Calculated properties

ωB97X-D3(BJ) run on gaseous SiCl3(OAc)⁺, doublet, cation of: (acetato)trichlorosilane finished: smallest Cl–Si–O bond angle = 53 °, widest Cl–Si–O angle = 122 °, O–Si–O angle = 47 °